Computed values

formula & symmetry & case & method & remark & electron effective mass [m_e] & experimental value \\
\hline
orthorhombic TlPbI$_3$ (thallium lead triiodide) & Pnma & - & r²SCAN & - & 0.35 & - \\
triclinic C$_6$H$_{17}$BiN$_2$O$_5$ & P$\bar{1}$ & - & rVV10 & - & 1.93 & - \\
EuAgTeF & P4/nmm & - & HSE & - & 0.23 & - \\
Cs2KCoC6N6 & Fm-3m & - & rSCAN & doubtful & 5.58 & - \\
monoclinic C$_3$H$_9$ClSi & P2$_1$/m & +2% biaxial strain in the (100) plane & rVV10 & - & 0.53 & - \\
Rb2ZnSnTe4 & I-42m & -1.5% uniaxial strain along [001] & PBEsol+U & - & 0.33 & - \\
orthorhombic ScYLi$_2$Te$_4$ & Imma & - & BLYP & - & 0.45 & - \\
BaNa2GeSSe3 & Cm & +2% biaxial strain in the (001) plane, other dimensions held & LMBJ & - & 0.65 & - \\
triclinic C$_{10}$H$_4$Cl$_5$NO$_2$S & P$\bar{1}$ & -3% uniaxial strain along [001], other dimensions held & BEEF-vdW & - & 5.05 & - \\
triclinic HgZn$_2$Te$_3$ & P1 & - & EV93 & - & 0.07 & - \\
N2O & Pnma & at 8 GPa & rev-vdW-DF2 & doubtful & 1.98 & - \\
triclinic C$_6$H$_{10}$Cl$_4$N$_4$Pt & P$\bar{1}$ & at 0.5 GPa & optB88-vdW & - & 2.37 & - \\
2H-gallium monosulfide & - & +6.75% shear strain between [11-20] and [1-100] & r2SCAN+D3(BJ) & - & 0.45 & - \\
monoclinic RbAuCl$_4$ (rubidium tetrachloroaurate(III)) & C2/c & - & LDA & doubtful: the result may have an error that comes from the set-up or the analysis & 7.32 & - \\
tetragonal AgK$_5$O$_2$Te & P4/mmm & - & AK13 & doubtful & 1.41 & - \\
cubic VRbBr$_6$ & F$\bar{4}$3m & - & TASK & doubtful & 2.56 & - \\
Cs2PbHgCl6 & Fm-3m & -1.2% uniaxial strain along [111] & HSE & doubtful & 0.29 & - \\
tetragonal MgPb$_4$S$_5$ & I4 & - & WC & - & 0.24 & - \\
N-niobia & - & - & optB86b-vdW & - & 0.65 & Nb2O5 (α): electron mass = 4 m_e (oxygen-deficient, n-type, Seebeck effect) \\
trigonal GaIn$_2$Se$_2$S & P3m1 & - & rev-vdW-DF2 & - & 0.08 & - \\
tetragonal strontium tin oxide & - & +3% biaxial strain in the (001) plane & r2SCAN+D3(BJ) & - & 0.28 & - \\
monoclinic LiH$_3$NI & P2$_1$ & - & rev-vdW-DF2 & - & 0.38 & - \\
hexagonal PtSrO$_3$ & P6$_3$22 & - & r2SCAN+D3(BJ) & doubtful: the result may have an error that comes from the set-up or the analysis & 1.59 & - \\
trigonal Ag$_2$MgBaAs$_2$O$_8$ & P$\bar{3}$ & - & TM & - & 0.34 & - \\